| compound | method | remark | reaction energy (each species adsorbed separately) [eV] |
|---|---|---|---|
| β-Mo2N(001) surface reaction Mo(NH2)I4(ad) + H(ad) → Mo(NH2)I3(ad) + HI(ad) (Mo/N termination) | rev-vdW-DF2 | this method puts whole depositions too far uphill; close to its periodic image, so may depend on the cell's size; the program warned about an electronic state | 1.15 |